Sc₃RuGaAl₂Ge₂ (space group Amm2) was studied in GGA-PBEsol, where its volume equals 17.1 Å³/atom. BiO₂ (bismuth dioxide) (space group C2/c) was studied in r2SCAN meta-GGA (remark: without LO-TO splitting), where its highest zone-center phonon frequency equals 656 cm-1. ScCu₄Sn (space group F-43m) was studied in GAM, where its volume equals 15.5 Å³/atom. Hf₂CrIn (space group P4/mmm) (+2.4% uniaxial strain along [100], other dimensions held) was studied in HSE06 hybrid DFT, where its theoretical band gap equals 0.00 eV.